Calculated properties

compound; symmetry; case; functional; net p spin on the atom (in its PAW sphere) [electrons]
wurtzite AlN; P63mc; Pd on Al's site, charge -1, spin 1, about Cs symmetry, nucleus: N with 3 Al at 1.81 to 1.85 Å and 1 Pd at 2.14 Å, 2.14 Å from the atom with the most spin, mean of 2 alike; HSE06; 0.074